Formula  System  Theory  Remark  Result
amorphous SiO2 with 4.1 OH per nm²  etch step (*O)2SiF2 + Cl2(g) → (*O)SiClF2 + *OCl (Cl2 breaking the Si-O back bond; once the site has reacted with 1 HF), at the Si that starts bonded to F at 1.57, F at 1.58, O at 1.60 and O at 1.61 Å, whose 1.60 Å bond breaks, 1.45 nm² cell  transition-state theory on r²SCAN+rVV10  this method missed its lab check on barriers; a higher saddle may lie on the way; a lower path may exist; a spin crossing wasn't calculated; one patch of a glass that a learned potential made; one site of one small amorphous model; the surface is metastable, as it has a lower form  log10 of the reaction rate per free site in s⁻¹ from the gas phase at 1 Torr and 25 °C -43.4; log10 of the reaction rate per free site in s⁻¹ from the gas phase at 1 Torr and 250 °C -23.8; log10 of the reaction rate per free site in s⁻¹ from the gas phase at 1 Torr and 600 °C -13.2; log10 of the elementary-step rate constant in s⁻¹ from the adsorbed state at T = 25 °C -40.6; log10 of the elementary-step rate constant in s⁻¹ from the adsorbed state at T = 250 °C -18.0; log10 of the elementary-step rate constant in s⁻¹ from the adsorbed state at T = 600 °C -5.9
ZrF4 (β polymorph), (100) surface  ligand transfer F* + SiCl4 → Cl* + SiFCl3, which hands Cl to a top Zr atom (originally bonded to 6 F; already with 2 Cl in place of as many F), 1.54 nm² cell  transition-state theory on HSE06-D3(BJ)//r²SCAN+rVV10  r2SCAN+rVV10 missed its lab check on barriers  log10 of the reaction rate per free site (s⁻¹) from the gas at 1 Torr and 150 °C -12.5; log10 of the reaction rate per free site (s⁻¹) from the gas at 1 Torr and 250 °C -10.0; log10 of the reaction rate per free site (s⁻¹) from the gas at 1 Torr and 350 °C -8.2; log10 k_ads→TS (s⁻¹) at 150 °C, adsorbed state as reactant -7.9; log10 k_ads→TS (s⁻¹) at 250 °C, adsorbed state as reactant -4.1; log10 k_ads→TS (s⁻¹) at 350 °C, adsorbed state as reactant -1.5
hydroxylated wz-ZnO(10-10) surface bearing 3.0 terminal and 3.0 bridging OH plus 3.0 H2O per nm²  reaction O-H* + InMe3 → O-InMe2* + CH4 (first ligand exchange), 1.34 nm² cell  transition-state theory on rev-vdW-DF2//r²SCAN+rVV10  r2SCAN+rVV10 missed its lab check on barriers  log10 of the reaction rate per free site in s⁻¹ from the gas at 1 Torr and 100 °C 3.4; log10 of the reaction rate per free site in s⁻¹ from the gas at 1 Torr and 200 °C 2.7; log10 of the reaction rate per free site in s⁻¹ from the gas at 1 Torr and 300 °C 2.2; log10 of the reaction rate per free site in s⁻¹ from the gas at 1 Torr and 400 °C 1.9
clean amorphous Al2O3 surface  etch step PF3(g) → F (on 1 Al) + PF2 (on 1 O) (PF3 breaking its P-F bond), 1.11 nm² cell  transition-state theory on HSE06-D3(BJ)//r²SCAN+rVV10  not checked against measurements; one patch of a glass that a learned potential made  log10 of the reaction rate per free site in s⁻¹ from the gas phase at 1 Torr and 600 °C 4.4; log10 of the elementary-step rate constant in s⁻¹ from the adsorbed state at T = 25 °C 11.1; log10 of the elementary-step rate constant in s⁻¹ from the adsorbed state at T = 250 °C 11.7; log10 of the elementary-step rate constant in s⁻¹ from the adsorbed state at T = 600 °C 12.1
Si(100)-(2×1), with one OH and one H on each dimer, and every OH on the same side of the row  etch step (*Si)2(*SiH)Si(OH) + HBr(g) → (*Si)2(*SiH)SiBr + H2O(g) (HBr replacing OH), 1.18 nm² cell  transition-state theory on HSE06-D3(BJ)//r²SCAN+rVV10  r2SCAN+rVV10 missed its lab check on barriers; a higher saddle may lie on the way; the saddle covers only a later part of the step; the surface is metastable, as it has a lower form  log10 of the reaction rate per free site (s⁻¹) from the gas at 1 Torr and 25 °C 1.0; log10 of the reaction rate per free site (s⁻¹) from the gas at 1 Torr and 250 °C 1.3; log10 of the reaction rate per free site (s⁻¹) from the gas at 1 Torr and 600 °C 1.5; log10 k_ads→TS (s⁻¹) at 25 °C, adsorbed state as reactant 3.3; log10 k_ads→TS (s⁻¹) at 250 °C, adsorbed state as reactant 7.3; log10 k_ads→TS (s⁻¹) at 600 °C, adsorbed state as reactant 9.4
β-Si3N4(0001) substrate with reactive-site densities of 6.0 NH2/nm² and 6.0 NH/nm²  reaction N-WCl4* + N2H4 → N-WCl3(NHNH2)* + HCl (co-reactant's ligand exchange; following N-H* + WCl5 → N-WCl4* + HCl; the grafted W is bonded to one N of the surface; one surface proton has also moved), 1.50 nm² cell  transition-state theory on rev-vdW-DF2//r²SCAN+rVV10  r2SCAN+rVV10 missed its lab check on barriers; a lower path may exist; the products lie above the transition state  log10 of the reaction rate per free site in s⁻¹ from the gas at 1 Torr and 200 °C 0.8; log10 of the reaction rate per free site in s⁻¹ from the gas at 1 Torr and 300 °C 1.1; log10 of the reaction rate per free site in s⁻¹ from the gas at 1 Torr and 400 °C 1.3; log10 k_ads→TS (k in s⁻¹) at 100 °C 0.1; log10 k_ads→TS (k in s⁻¹) at 200 °C 2.9; log10 k_ads→TS (k in s⁻¹) at 300 °C 4.8
β2 phase of the otherwise clean InAs(001)-(2×4) surface  reaction PH3(g) + Cl* → PH2* + HCl(g) (exchange with a surface group; the molecule's H atom bonds to the surface group's Cl atom, and the rest of the molecule stays on the surface) at a surface In atom at the trench's edge, a neighbouring As bears H, 2.96 nm² cell  transition-state theory on r²SCAN+rVV10  not checked against measurements; the products lie above the transition state; the saddle may be that of another motion  log10 of the reaction rate per free site in s⁻¹ from the gas at 1 Torr and 400 °C -1.1; log10 of the reaction rate per free site in s⁻¹ from the gas at 1 Torr and 550 °C -0.3; log10 of the reaction rate per free site in s⁻¹ from the gas at 1 Torr and 700 °C 0.3; log10 k_ads→TS (k in s⁻¹) at 400 °C 3.5; log10 k_ads→TS (k in s⁻¹) at 550 °C 5.2; log10 k_ads→TS (k in s⁻¹) at 700 °C 6.5
diamond(111):H at one monolayer, one H bonded to each outermost C atom  etch step (*C)3CH + H(g) → (*C)2CH2 + *C• (H• breaking the C-C back bond), 0.88 nm² cell  transition-state theory on r²SCAN+rVV10  this method missed its lab check on barriers; a lower path may exist; semilocal DFT tends to lower or remove radicals' barriers  log10 of the reaction rate per free site in s⁻¹ from the gas phase at 1 Torr and 25 °C -30.6; log10 of the reaction rate per free site in s⁻¹ from the gas phase at 1 Torr and 250 °C -15.4; log10 of the reaction rate per free site in s⁻¹ from the gas phase at 1 Torr and 600 °C -7.3; log10 of the elementary-step rate constant in s⁻¹ from the adsorbed state at T = 25 °C -25.7
H-covered Ge(111)  reaction GaCl3(g) + H* → GaCl2* + HCl(g) (exchange with a surface group; the two bonds swap partners) at a surface Ge atom, 1.25 nm² cell  transition-state theory on HSE06-D3(BJ)//r²SCAN+rVV10  not checked against measurements  log10 of the reaction rate per free site in s⁻¹ from the gas at 1 Torr and 300 °C -1.2; log10 of the reaction rate per free site in s⁻¹ from the gas at 1 Torr and 400 °C -0.7; log10 of the reaction rate per free site in s⁻¹ from the gas at 1 Torr and 500 °C -0.2; log10 k_ads→TS (k in s⁻¹) at 300 °C 2.7; log10 k_ads→TS (k in s⁻¹) at 400 °C 4.2; log10 k_ads→TS (k in s⁻¹) at 500 °C 5.3
clean GaAs(001)-c(4×4)β surface  reaction H2Se(g) → SeH* + H* (dissociative adsorption) at the two atoms of one dimer (bare As and bare As), the dimer is the middle one of its block, 1.28 nm² cell  transition-state theory on rev-vdW-DF2//r²SCAN+rVV10  r2SCAN+rVV10 missed its lab check on barriers  log10 of the reaction rate per free site in s⁻¹ from the gas at 1 Torr and 400 °C -3.1; log10 of the reaction rate per free site in s⁻¹ from the gas at 1 Torr and 550 °C -2.0; log10 of the reaction rate per free site in s⁻¹ from the gas at 1 Torr and 700 °C -1.2; log10 k_ads→TS (k in s⁻¹) at 400 °C 4.8
ScF3(100) at its sixfold site  ligand transfer F* + SiCl4 → Cl* + SiFCl3, which hands Cl to a top Sc atom (originally bonded to 6 F), 1.62 nm² cell  transition-state theory on r²SCAN+rVV10  this method missed its lab check on barriers  log10 of the reaction rate per free site (s⁻¹) from the gas at 1 Torr and 150 °C 4.1; log10 of the reaction rate per free site (s⁻¹) from the gas at 1 Torr and 250 °C 3.4; log10 of the reaction rate per free site (s⁻¹) from the gas at 1 Torr and 350 °C 3.0; log10 k_ads→TS (s⁻¹) at 150 °C, adsorbed state as reactant 8.1; log10 k_ads→TS (s⁻¹) at 250 °C, adsorbed state as reactant 8.8; log10 k_ads→TS (s⁻¹) at 350 °C, adsorbed state as reactant 9.2
otherwise H-covered Ge(001)-2×1  reaction Ge2H6(g) → GeH3* + GeH3* (dissociative adsorption; GeH3 goes to the Ge atom and GeH3 to the P atom) at the two atoms of one dimer (bare Ge and bare P), 2.56 nm² cell  transition-state theory on RPBE//r²SCAN+rVV10  r2SCAN+rVV10 missed its lab check on barriers  log10 of the reaction rate per free site in s⁻¹ from the gas at 1 Torr and 300 °C -7.0; log10 of the reaction rate per free site in s⁻¹ from the gas at 1 Torr and 400 °C -5.7; log10 of the reaction rate per free site in s⁻¹ from the gas at 1 Torr and 500 °C -4.6
otherwise clean AlN(10-10) surface  reaction NH3(g) + Cl* → NH2* + HCl(g) (exchange with a surface group; the molecule's H atom bonds to the surface group's Cl atom, and the rest of the molecule stays on the surface) at a surface Al atom, a neighbouring N bears H, 1.23 nm² cell  transition-state theory on r²SCAN+rVV10  not checked against measurements; a higher saddle may lie on the way; the barrier may be largely the molecule's release from another site; the products lie above the transition state  log10 of the reaction rate per free site (s⁻¹) from the gas phase at 1 Torr and 1100 °C -0.5; log10 of the reaction rate per free site (s⁻¹) from the gas phase at 1 Torr and 1350 °C 0.1; log10 of the reaction rate per free site (s⁻¹) from the gas phase at 1 Torr and 1600 °C 0.5; log10 surface reaction rate constant (s⁻¹, from the adsorbed state, 1100 °C) 2.8; log10 surface reaction rate constant (s⁻¹, from the adsorbed state, 1350 °C) 4.5; log10 surface reaction rate constant (s⁻¹, from the adsorbed state, 1600 °C) 5.7
clean InP(111)A-(2×2) surface  reaction Sb(CH3)3(g) → Sb(CH3)2* + CH3* (dissociative adsorption; Sb(CH3)2 goes to the P atom and CH3 to the In atom) at two bonded surface atoms (bare In and bare P), 1.80 nm² cell  transition-state theory on RPBE//r²SCAN+rVV10  r2SCAN+rVV10 missed its lab check on barriers; a higher saddle may lie on the way; a spin crossing wasn't calculated; its electronic state is in doubt; the path was followed in a higher electronic state  log10 of the reaction rate per free site in s⁻¹ from the gas at 1 Torr and 400 °C -13.6; log10 of the reaction rate per free site in s⁻¹ from the gas at 1 Torr and 550 °C -11.0; log10 of the reaction rate per free site in s⁻¹ from the gas at 1 Torr and 700 °C -9.1
4H-SiC(0001) with a monolayer of H (one on each outermost Si atom)  etch step (*C)3Si• + PF5(g) → (*C)3SiF + PF4(g) (the dangling bond taking F from PF5), 0.98 nm² cell  transition-state theory on rev-vdW-DF2//r²SCAN+rVV10  r2SCAN+rVV10 missed its lab check on barriers; on the hexagonally stacked one of this polytype's two terraces; semilocal DFT tends to lower or remove radicals' barriers  log10 of the reaction rate per free site in s⁻¹ from the gas phase at 1 Torr and 25 °C -2.0; log10 of the reaction rate per free site in s⁻¹ from the gas phase at 1 Torr and 250 °C 0.0; log10 of the reaction rate per free site in s⁻¹ from the gas phase at 1 Torr and 600 °C 1.3; log10 of the elementary-step rate constant in s⁻¹ from the adsorbed state at T = 25 °C 5.9; log10 of the elementary-step rate constant in s⁻¹ from the adsorbed state at T = 250 °C 8.8
HfF4(100)  ligand transfer F* + SiI4 → I* + SiFI3, which hands I to a top Hf atom (originally bonded to 6 F), 1.52 nm² cell  transition-state theory on RPBE//r²SCAN+rVV10  r2SCAN+rVV10 missed its lab check on barriers  log10 of the reaction rate per free site (s⁻¹) from the gas at 1 Torr and 150 °C -25.3; log10 of the reaction rate per free site (s⁻¹) from the gas at 1 Torr and 250 °C -20.7; log10 of the reaction rate per free site (s⁻¹) from the gas at 1 Torr and 350 °C -17.5